the gas-phase dissociation Rh(NMe2)3 → Rh(NMe2)2 + NMe2 by ωB97M-V//ωB97X-D3(BJ) (remark: not checked against measurements) => bond dissociation energy D_0 2.26 eV
gas-phase dissociation ZnCl(NEt2) → ZnCl + NEt2 by ωB97M-V//ωB97X-D3(BJ) (remark: not checked against measurements) => bond dissociation energy D_0 2.96 eV
the gas-phase dissociation FeH2 → FeH + H by PBE0-D3(BJ)//ωB97X-D3(BJ) (remark: not checked against measurements) => bond dissociation energy D_0 2.76 eV
gas-phase dissociation GaMe(NH2)2 → Ga(NH2)2 + CH3 by CCSD(T)//ωB97X-D3(BJ) (remark: not checked against measurements) => bond dissociation energy D_0 3.39 eV
dissociation of gaseous Ir(C2H4)2 into Ir(C2H4) and C2H4 by CCSD(T)//ωB97X-D3(BJ) (remark: not checked against measurements) => bond dissociation energy D_0 2.18 eV
dissociation of MoSF4 into MoF4 and S in the gas phase by PBE0-D3(BJ)//ωB97X-D3(BJ) (remark: not checked against measurements) => bond dissociation energy D_0 3.64 eV
gas-phase dissociation GaH2(NHtBu) → GaH(NHtBu) + H by r2SCAN-D4//ωB97X-D3(BJ) (remark: not checked against measurements) => bond dissociation energy D_0 3.34 eV
gas-phase dissociation AcOnBu → CH3CH2CH2CH2OCO + CH3, parent molecule: butyl acetate by r2SCAN-D4//ωB97X-D3(BJ) (remark: not checked against measurements) => bond dissociation energy D_0 3.69 eV
the gas-phase dissociation ZrCl4(NMe3) → ZrCl4 + NMe3 by r2SCAN-D4//ωB97X-D3(BJ) (remark: not checked against measurements) => bond dissociation energy D_0 0.95 eV
gas-phase dissociation InMe2(OSiMe3) → InMe2 + OSiMe3 by r2SCAN-D4//ωB97X-D3(BJ) (remark: not checked against measurements) => bond dissociation energy D_0 3.99 eV
gas-phase dissociation FeCpEt(CO) → FeCp(CO) + C2H5 by r2SCAN-D4//ωB97X-D3(BJ) (remark: not checked against measurements; the double hybrid and the other functionals disagree; a ground state's spin is unsure) => bond dissociation energy D_0 1.93 eV
gas-phase dissociation GaCl3(SMe2) → GaCl2(SMe2) + Cl by r2SCAN-D4//ωB97X-D3(BJ) (remark: not checked against measurements) => bond dissociation energy D_0 4.33 eV